First-principles data

B3LYP-D4/C-PCM run on TS3 of the aqueous Si(OH)3-NHSi(NH2)3 + OH⁻ reaction (Si–N cleavage, cluster model of SiN_x), 3 further explicit waters, etchant at 1 mol/L, associative path; at this point: Si-N breaks and H transfer finished: Si–N distance to the leaving group = 2.399 Å, imaginary frequency magnitude = 152 cm-1
hybrid DFT (HSE06) run on baddeleyite-type HfO2, substitutional Nb on the Hf site adjacent to substitutional F on the O site, charge-state-specific ground-state geometry (remark: the supercell may bias an open shell's anisotropy; not checked against measurements) finished: ΔE^f (q = 0, hydrostatic, ΔV/V0 = -1.5%) = 41 meV, ΔE^f (q = 0, hydrostatic, ΔV/V0 = +1.5%) = -33 meV, formation energy at -2% (001) biaxial strain relative to the unstrained crystal, q = 0 = -5 meV, formation energy at +2% (001) biaxial strain relative to the unstrained crystal, q = 0 = -44 meV, formation energy change ΔE_form of the defect in charge state 0 (uniaxial stress ∥ [100], -1% strain) = 22 meV, formation energy change ΔE_form of the defect in charge state 0 (uniaxial stress ∥ [100], +1% strain) = -23 meV
r²SCAN on HSE06 geometries run on HfZrO4 in Pc, C on O's site next to C on O's site, polar orthorhombic phase, Hf and Zr in alternate (001) planes, charge +1, spin 1/2, on the O site with 2 Hf and 2 Zr at a mean 2.19 Å and the O site with 2 Hf and 2 Zr at a mean 2.19 Å, about C1 symmetry, nucleus: C with 1 C at 1.30 Å, 2 Zr at 2.24 to 2.28 Å and 2 Hf at 2.43 to 2.62 Å, part of the defect and with the most spin (remark: this charge is never the stable one) finished: spin density integrated over the atom's Voronoi cell = 0.280 electrons
transition-state theory on rev-vdW-DF2//r²SCAN+rVV10 run on bare Cu(111), reaction NMe2* → MeN=CH2* + H* (ligand's decomposition on a metal; following HNMe2 → NMe2* + H), 0.88 nm² cell finished: log10 k (k in s⁻¹) at 100 °C = 2.0, log10 k (k in s⁻¹) at 200 °C = 4.4, log10 k (k in s⁻¹) at 300 °C = 6.0, log10 k (k in s⁻¹) at 400 °C = 7.1